Q: What does harmonic transition-state theory on RPBE//rev-vdW-DF2 give for Ti(NH<sub>2</sub>)F<sub>3</sub>* + H* → Ti(NH<sub>2</sub>)F<sub>2</sub>* + HF* on TiN(100) (N/Ti termination) (remark: freeing the products takes more than this barrier; a reactant or product has no intact minimum)?
A: The log₁₀(k<sub>1</sub>/s⁻¹), forward step, per site with θ = 1 for each adsorbed reactant, T = 200 °C is -7.9, the log₁₀(k<sub>1</sub>/s⁻¹), forward step, per site with θ = 1 for each adsorbed reactant, T = 300 °C is -4.1 and the log₁₀(k<sub>1</sub>/s⁻¹), forward step, per site with θ = 1 for each adsorbed reactant, T = 400 °C is -1.4.

Task: estimate the harmonic transition-state theory on r2SCAN+rVV10//rev-vdW-DF2 result for the CH<sub>2</sub>CHC(O)CHCHCHC + O → CH<sub>2</sub>CHC(O)CHCCHC + OH reaction with all species adsorbed on Rh(111) (remark: the same calculation in rev-vdW-DF2 missed its lab check on barriers; the slab's lower magnetic state isn't used).
Answer: log₁₀(k<sub>1</sub>/s⁻¹), forward step, per site with θ = 1 for each adsorbed reactant, T = 200 °C -2.6, log₁₀(k<sub>1</sub>/s⁻¹), forward step, per site with θ = 1 for each adsorbed reactant, T = 300 °C 0.2, log₁₀(k<sub>1</sub>/s⁻¹), forward step, per site with θ = 1 for each adsorbed reactant, T = 400 °C 2.2 and lg(k<sub>rev</sub>/s⁻¹) at 300 °C, site-normalised, unit coverages 1.7

Q: What does harmonic transition-state theory on rev-vdW-DF2 give for CNH* → NH* + C* on Ni(111) (remark: this method missed its lab check on barriers)?
A: The log10 of the forward rate constant in s⁻¹ at 200 °C is -4.9, the log10 of the forward rate constant in s⁻¹ at 300 °C is -2.0, the log10 of the forward rate constant in s⁻¹ at 400 °C is -0.1 and the lg(k<sub>rev</sub>/s⁻¹) at 300 °C, site-normalised, unit coverages is 1.0.

Task: estimate the harmonic transition-state theory on RPBE//rev-vdW-DF2 result for the dissociation of adsorbed Ta(CH<sub>2</sub>)(CH<sub>3</sub>)<sub>2</sub>Cl<sub>2</sub> to adsorbed Ta(CH<sub>3</sub>)<sub>2</sub>Cl<sub>2</sub> and CH<sub>2</sub> on N-terminated ε-TaN(10-11).
Answer: log10 of the forward rate constant in s⁻¹ at 200 °C 8.7, log10 of the forward rate constant in s⁻¹ at 300 °C 9.5, log10 of the forward rate constant in s⁻¹ at 400 °C 10.0 and lg(k<sub>rev</sub>/s⁻¹) at 300 °C, site-normalised, unit coverages 6.7

Task: estimate the harmonic transition-state theory on rev-vdW-DF2 result for the reaction CH4* → CH3* + H* on Si-terminated tetragonal WSi2(112) (remark: this method missed its lab check on barriers).
Answer: log10 of the forward rate constant in s⁻¹ at 200 °C -3.5, log10 of the forward rate constant in s⁻¹ at 300 °C -1.2, log10 of the forward rate constant in s⁻¹ at 400 °C 0.5, lg(k<sub>rev</sub>/s⁻¹) at 300 °C, site-normalised, unit coverages -6.5 and log10 of the reactive sticking coefficient at 300 °C -12.4

Q: What does harmonic transition-state theory on RPBE//rev-vdW-DF2 give for the dissociation of adsorbed CNC(CH₃)NCHO into adsorbed CHNC(CH₃)NC and O on Ir(111)?
A: The log10 of the forward rate constant in s⁻¹ at 200 °C is 0.0, the log10 of the forward rate constant in s⁻¹ at 300 °C is 2.2, the log10 of the forward rate constant in s⁻¹ at 400 °C is 3.8 and the lg(k<sub>rev</sub>/s⁻¹) at 300 °C, site-normalised, unit coverages is 4.4.

Task: estimate the harmonic transition-state theory on RPBE//rev-vdW-DF2 result for the bond scission of adsorbed CH<sub>3</sub>CH(CH<sub>2</sub>)OH that gives CH<sub>3</sub>C(CH<sub>2</sub>)OH* and H* on molybdenum (110).
Answer: log10 of the forward rate constant in s⁻¹ at 200 °C 10.8, log10 of the forward rate constant in s⁻¹ at 300 °C 11.1, log10 of the forward rate constant in s⁻¹ at 400 °C 11.4 and lg(k<sub>rev</sub>/s⁻¹) at 300 °C, site-normalised, unit coverages 6.1

Q: What does harmonic transition-state theory on RPBE//rev-vdW-DF2 give for the reaction between surface-bound H<sub>2</sub> and Cl that leaves HCl and H adsorbed on a δ-Ni<sub>2</sub>Si(100) surface terminated by nickel (Miller indices for b < a < c) (remark: only an estimate, as no saddle converged)?
A: The log₁₀(k<sub>1</sub>/s⁻¹), forward step, per site with θ = 1 for each adsorbed reactant, T = 200 °C is 2.9, the log₁₀(k<sub>1</sub>/s⁻¹), forward step, per site with θ = 1 for each adsorbed reactant, T = 300 °C is 4.6, the log₁₀(k<sub>1</sub>/s⁻¹), forward step, per site with θ = 1 for each adsorbed reactant, T = 400 °C is 5.9 and the lg(k<sub>rev</sub>/s⁻¹) at 300 °C, site-normalised, unit coverages is 11.8.